Computed values

Pb2HfNbO6 in Fm-3m | GGA-PBEsol | energy of formation -2.35 eV per atom
Ag4CuNiSn2 in Pm | DFT-LDA (remark: doubtful: it includes the strain energy of another functional's geometry) | energy of formation 0.07 eV per atom
Li2F3 in R-3c | SevenNet-l3i5 (machine-learned potential) | energy of formation -2.30 eV per atom
YAlO3 in R-3c, relaxed from R-3c | optB88-vdW | energy of formation -3.69 eV per atom [lab value: YAlO3 (perovskite, Pnma): formation enthalpy -1813.4 kJ/mol (298 K)]
Sn2Pb3SSe4 in Cm | DFT-LDA | energy of formation -0.57 eV per atom
SnSiGe2 in R3m | GGA-PBE | energy of formation 0.10 eV per atom
cubic perovskite PbZrO3 | GGA-PBE | energy of formation -2.44 eV per atom
TaNb3P4 in Cc, Cc ordering, 50% unlike pairs | GGA-PBEsol | energy of formation -1.08 eV per atom
MnGe3SSe3 in R3m | GGA-PBEsol (remark: doubtful: it includes the strain energy of another functional's geometry) | energy of formation -0.30 eV per atom
MoPI in P-6m2 | r²SCAN (remark: doubtful: it includes the strain energy of another functional's geometry) | energy of formation 0.07 eV per atom
GeSiO4 in C2/c | GGA-PBE (remark: doubtful: it includes the strain energy of another functional's geometry) | energy of formation -2.11 eV per atom
ZrNb5N6 in C2/m | GGA-PBE (remark: doubtful: it includes the strain energy of another functional's geometry) | energy of formation -1.11 eV per atom
Fe3Cu3Se4 in Cm | GGA-PBE (remark: doubtful: it includes the strain energy of another functional's geometry) | energy of formation 0.02 eV per atom
Pb2TaSnO6 in P4/mmm | GGA-PBEsol | energy of formation -1.74 eV per atom
Ta3Co8Al in R3m | GGA-PBEsol | energy of formation -0.27 eV per atom
Be2ZnBr6 in C222 | r²SCAN | energy of formation -1.09 eV per atom
VSTe in P-3m1 | DFT-LDA (remark: doubtful) | energy of formation -0.70 eV per atom
TiZrO4 in Cmmm | WC | energy of formation -3.44 eV per atom [lab value: TiZrO4 (Pbcn): formation enthalpy -2024.1 kJ/mol (298 K)]
BiSbS4 in P-6m2 | PBE+D3(BJ) | energy of formation -0.02 eV per atom
BaSrMg4Sb4 in P-3m1 | GGA-PBE | energy of formation -0.76 eV per atom
Zr2Rh4AlSb in R-3m | WC (remark: doubtful: it includes the strain energy of another functional's geometry) | energy of formation -0.83 eV per atom
CrTiCN in Pm | r²SCAN | energy of formation -0.97 eV per atom
ScInGa2O6 in R3 | DFT-LDA | energy of formation -2.46 eV per atom
Mo3Al in Fm-3m | SevenNet-l3i5 (machine-learned potential) | energy of formation -0.09 eV per atom